r²SCAN predicts that β-MoGe2 (I4/mmm) (-0.5% biaxial strain in the (001) plane) has a DOS near E$_F$ (about ±0.2 eV) of 0.162 states/eV per atom, a Fermi-surface average of v$_F$ of 4.183 10⁵ m/s, an E$_{strain}$ of 1.059 meV/atom and a mean in-plane stress σ$_∥$ (positive = tensile) of -2.056 GPa.
BLYP predicts that RuNbN$_2$ (P3m1, #156) (at 9 GPa) has a DOS near E$_F$ (about ±0.2 eV) of 0.387 states/eV per atom and a Fermi-surface average of v$_F$ of 5.311 10⁵ m/s.
GGA-PBE gives Nb$_4$AsP$_3$ (C2, #5) (remark: doubtful) a DOS near E$_F$ (about ±0.2 eV) of 0.129 states/eV per atom.
GGA-PBEsol predicts that IrCuNiAl$_3$ (P4mm, #99) has a DOS near E$_F$ (about ±0.2 eV) of 0.233 states/eV per atom, a direction-averaged ω$_p$ of 4.463 eV, a ħω_p,ab of 4.980 eV, a mean ρ$_0$ × λ over crystal directions of 18.65 10⁻¹⁶ Ω m², a ρλ perpendicular to the c-axis of 15.08 10⁻¹⁶ Ω m² and a ρ × λ parallel to the c axis of 35.40 10⁻¹⁶ Ω m².
GGA-PBEsol gives 1T-palladium ditelluride (+2% uniaxial strain along [1-100], other dimensions held) a DOS near E$_F$ (about ±0.2 eV) of 0.490 states/eV per atom, an E$_{strain}$ of 3.342 meV/atom and a σ$_{uniaxial}$ (tensile > 0) of 2.241 GPa.
AM05 predicts that Ta$_2$S$_5$ (Cmmm, #65) (at 1.5 GPa) has a DOS near E$_F$ (about ±0.2 eV) of 0.538 states/eV per atom.
LAK predicts that NbZr$_2$O$_6$ (P$\bar{3}$m1, #164) (+3.6% biaxial strain in the (0001) plane) (remark: doubtful: the average over energy may be far from the value at the Fermi level itself, and can even change the other way) has a DOS near E$_F$ (about ±0.2 eV) of 0.666 states/eV per atom.
r²SCAN predicts that TaRuAgCo (Pmmm) has a DOS near E$_F$ (about ±0.2 eV) of 0.354 states/eV per atom, a Fermi-surface average of v$_F$ of 4.186 10⁵ m/s, a near-E$_F$ spin polarization of -57.90 % and a largest local magnetic moment (spin contribution) of 1.244 Bohr magnetons.